Crystal  Symmetry  Method  Magnetization M [μ_B/atom]
Na2ZnSnS4  I-42m  r²SCAN  0.00
TiNbO2  R-3m  r²SCAN  0.03